Crystal & Space group & Case & Method & Remark & Surface energy γ [J/m2] \\
\hline
tetragonal Rh$_2$AgSn$_2$ (101) & P4/mbm & 11.4 Å thick layer & r2SCAN+D3(BJ)-ATM & - & 1.49 \\
hexagonal TaVB$_4$ (11-20) & P6/mmm & 7.6 Å thick layer & HSE & doubtful: it includes the strain energy of another functional's geometry & 2.87 \\
half-Heusler NbCoGe (110) & - & 6.0 Å thick layer & HISS & doubtful: it includes the strain energy of another functional's geometry & 2.89 \\
tetragonal Tl$_2$CdGeS$_4$ (100) & I-42m & 11.5 Å thick layer & GGA-PBEsol & - & 0.19 \\
tetragonal CaRhGa$_3$ (100) & I4mm & 6.3 Å thick layer & PET-OMat-S (machine-learned potential) & - & 0.81 \\
tetragonal RuPd$_2$NiGe$_2$ (100) & P4$_2$/nmc & 7.3 Å thick layer & HSE & doubtful: it includes the strain energy of another functional's geometry & 1.55 \\
tetragonal K$_2$CdGeO$_4$ (100) & I-4 & 11.8 Å thick layer & GGA-PBEsol & - & 0.46 \\
trigonal Mo$_2$Cr (0001) & P-3m1 & 5.3 Å thick layer & DFT-LDA & doubtful: it includes the strain energy of another functional's geometry & 3.39 \\
tetragonal Pt$_2$CuZn (100) & I4/mmm & 9.9 Å thick layer & GGA-PBEsol & - & 1.98 \\
CoFe2Se4 & C2/m & (010) surface, 6.9 Å film & BEEF-vdW & doubtful: it includes the strain energy of another functional's geometry & 0.60 \\
TiNb2Mo3 & Amm2 & (010) surface, 11.4 Å film & r2SCAN+SOC & doubtful: it includes the strain energy of another functional's geometry & 2.54 \\
orthorhombic Mg$_3$Ag$_3$Zn$_2$ (010) & Immm & 11.2 Å thick layer & HSEsol & doubtful: it includes the strain energy of another functional's geometry & 0.94 \\
monoclinic BaCuBiSe$_3$ (010) & P2$_1$/m & 6.2 Å thick layer & AM05 & doubtful: it includes the strain energy of another functional's geometry & 0.57 \\
tetragonal Zr$_3$TiN$_4$ (100) & I4/mmm & 4.5 Å thick layer & r²SCAN & - & 1.53 \\
monoclinic In$_5$Se (010) & Cm & 3.8 Å thick layer & MACE-MPA-0 (machine-learned potential) & doubtful: the cells may differ in a second way, such as a distortion that only some of them made, so their differences needn't come from the stated change & 0.31 \\
rock-salt CrN & Fm-3m & (001) surface, 18.2 Å film & GGA-PBEsol & not the ground state; doubtful: the cell isn't fully relaxed & 0.85 \\
tetragonal CaCo$_2$BP (100) & I4mm & 3.6 Å thick layer & r²SCAN & doubtful: it includes the strain energy of another functional's geometry & 2.10 \\
tetragonal LaPtGe$_3$ (100) & I4mm & 9.0 Å thick layer & r²SCAN & - & 0.82 \\
SrCa2In2Ge & Cmcm & (010) surface, 5.8 Å film & GGA-PBEsol & - & 0.45 \\
orthorhombic Ta$_2$Ti$_3$C$_5$ (010) & Immm & 8.7 Å thick layer & BEEF-vdW & doubtful: it includes the strain energy of another functional's geometry & 1.66 \\
monoclinic Ti$_2$V$_3$Si$_4$ (010) & P2$_1$/c & 9.6 Å thick layer & r²SCAN & - & 2.65 \\
rhombohedral Ti$_7$Co$_6$ (10-11) & R-3m & 12.5 Å thick layer & r²SCAN & - & 2.70 \\
hexagonal Ca$_3$STe$_2$ (10-10) & P6$_3$/mmc & 11.0 Å thick layer & PBEsol+D3(BJ) & doubtful: the cells may differ in a second way, such as a distortion that only some of them made, so their differences needn't come from the stated change & 1.39 \\
trigonal AlGeO$_3$ (11-20) & P-31m & 9.7 Å thick layer & r²SCAN & - & 1.61 \\